monoclinic HfZrSn2S8 in Cm was studied in HSE06+D3(BJ) (remark: doubtful: it includes the strain energy of another functional's geometry), where its mixing enthalpy with respect to P3m1 ZrSnS4 and P3m1 HfSnS4 equals 0.222 meV/atom.